## a-HfO2 slab with 6.7 surface OH per nm², reaction Hf(NO3)4 → Hf(NO3)3* + NO3* at a full inhibitor layer of aniline (bound by aniline + OH* → C6H6N* + H2O; 4.2 per nm²), less one molecule per cell,, 1.19 nm² periodic slab model
rev-vdW-DF2//r2SCAN+rVV10 results
remark: not checked against measurements; one patch of a glass that a learned potential made
ΔE_rxn (separated reactants → adsorbed products): -0.13 eV